Q: What does rev-vdW-DF2 give for the Zn(C2H5)2 adsorbate on Mo(110) precovered with acetylacetonate (acac) at an areal density of 2.3 nm⁻² (1.75 nm² cell, acac: acetylacetonate) (remark: it may split as it lands; the layer has a lower arrangement that the search missed)?
A: The shortest bond from adsorbate Zn to surface Mo is 2.75 Å, the shortest bond from adsorbate C to surface Mo is 2.31 Å, the shortest bond from adsorbate H to surface Mo is 2.04 Å, the longest Zn-C bond length within the adsorbate is 2.21 Å, the longest C-C bond length within the adsorbate is 1.53 Å and the C-H bond length within the adsorbate is 1.16 Å.